When tetragonal AgInSe2(110) with a rhombohedral KHoS2(10-14) overlayer is calculated with r2SCAN+rVV10, the work of separation is 0.539 J/m², the shortest distance across is 2.54 Å and the interface dipole is -1.63 eV.